Simulation summary

When P on Si's site next to interstitial C in 4H-SiC (P63mc) (4H polytype, charge +1, Cs symmetry) is calculated with PBEsol at r²SCAN's lattice (remark: the ground state's spin is unsure), the C–C bond length at the defect is 1.360 angstrom and the defect bond length d_P-C (shortest) is 1.706 angstrom.